When D024 Pt3Ti ((0001) biaxial strain, ε = +2%) is calculated with r2SCAN-L (remark: doubtful: the average over energy may be far from the value at the Fermi level itself, and can even change the other way), the mean density of states in a window of roughly ±0.4 eV centred on E_F is 0.610 states/eV per atom.
We ran GGA-PBEsol on Pt4Ba2GeSb3 (P-4m2, No. 115) ((110) biaxial strain, ε = +2.4%) and found that its total energy per atom referenced to zero strain is 9.096 meV atom⁻¹ and its ⟨σ_∥⟩ (tension positive) is 2.591 GPa.
When Pb5Te2I6 (C2/m) is calculated with r2SCAN+rVV10, the density is 6.704 g/cm3, the mean NN distance is 3.156 Å, the a is 14.18 Å, the lattice constant b is 4.561 Å, the c-axis lattice parameter is 15.74 Å and the lattice angle β of the conventional cell is 92.72 °.
We ran PET-MAD-S 1.6 (machine-learned potential) on AgSrBaSb (F-43m, No. 216) and found that its average volume per atom is 33.8 A^3/atom.
We ran GGA-PBEsol on VGaO4 (Pnc2, No. 30) and found that its lowest q = 0 optical phonon frequency ν_opt (minus sign if imaginary) is 137.1 cm-1.
We ran SCAN on Tl2SeCl4Br2 (I4/mmm, No. 139) (+3% (001) biaxial strain, out-of-plane dimension fixed) and found that its orientationally averaged effective hole mass (harmonic average) is 2.106 mₑ.
We ran r²SCAN on ordered Mg0.8Hg0.2Te (R-3m, No. 166) (under 4 GPa) and found that its average volume per atom is 25.1 A^3/atom.
When AlGa3N3Sb (Pm, No. 6) is calculated with PET-MAD-S 1.6 (machine-learned potential), the formation energy from the elements is -0.42 eV per atom.
When InNaSbH (P63mc, No. 186) is calculated with PET-MAD-S 1.6 (machine-learned potential), the lowest q = 0 optical phonon frequency ν_opt (minus sign if imaginary) is 34.07 cm-1.
When ZnSe (P42/mnm, No. 136) ((100) biaxial strain, ε = -0.75%) is calculated with DD-RSH-CAM, the calculated E_g (direct) is 2.977 eV. In the lab, unstrained ZnSe (zincblende, F-43m) shows a band gap of 2.67 eV.
When Pt2Ni2AgRu3 (I4mm) is calculated with MS0, the mean density of states in a window of roughly ±0.2 eV centred on E_F is 1.359 states/eV per atom.
When Ga5FeZr6 (Immm, No. 71) is calculated with HSE06 (remark: doubtful: it includes the strain energy of another functional's geometry), the formation energy from the elements is -0.47 eV per atom.
We ran r²SCAN on Al2Fe7 (P-3m1, No. 164) (under 5 GPa) and found that its magnetic moment per atom is 1.81 μB per atom.
We ran HSE06+BSE on Mo2ZrO8 (C2/m, No. 12) and found that its lowest direct exciton binding energy is 0.886 eV, its energy of the lowest optically active exciton is 3.641 eV and its index of refraction n at a wavelength of 589 nm accounting for electron-hole attraction is 2.255.
We ran GGA-PBEsol on Zn2Au2Ba3P4 (P-3m1, No. 164) ((0001) biaxial strain, ε = -1%) and found that its average volume per atom is 23.5 A^3/atom.
We ran r²SCAN on AgTiSi2 (P4/nmm, No. 129) and found that its mean density of states in a window of roughly ±0.2 eV centred on E_F is 0.447 states/eV per atom, its Hill shear modulus is 70.29 GPa, its Hill-averaged Young's modulus is 178.2 GPa, its elastic stiffness constant C11 is 212.9 GPa, its elastic stiffness constant C12 is 135.6 GPa and its elastic stiffness constant C13 is 73.54 GPa.
We ran HSE06 on Be2Cd3STe4 (Cm, No. 8) and found that its Debye temperature Θ_D from the average sound velocity is 225.7 K.
When B2 HfRu (Pm-3m) is calculated with LAK, the calculated band-gap energy is 0.00 eV.
We ran vdW-DF3-opt1 on NiAs-type ScTe (remark: doubtful) and found that its Fermi-surface average of v_F is 3.036 10⁵ m/s.
When CdBaAsF (P4/nmm, No. 129) (uniaxial strain ∥ [001]: +1.5%, transverse dimensions constant) is calculated with r²SCAN, the orientationally averaged effective hole mass (harmonic average) is 0.424 mₑ.
We ran MACE-MPA-0 (machine-learned potential) on C15 Pd2Ca (Fd-3m, No. 227) and found that its lowest q = 0 optical phonon frequency ν_opt (minus sign if imaginary) is 66.76 cm-1.
We ran LDA on GaIn4N2As3 (Cm, No. 8) (remark: doubtful: it includes the strain energy of another functional's geometry) and found that its formation energy from the elements is -0.14 eV per atom.
When Pb4Al6O12Te (I-43m) is calculated with PBEsol0, the calculated band-gap energy is 3.77 eV.
When Ga4NP2As (Cm, No. 8) (-3% [001] uniaxial strain) is calculated with SOGGA, the total energy per atom referenced to zero strain is 7.100 meV atom⁻¹ and the uniaxial tensile stress (negative in compression) is -4.099 GPa.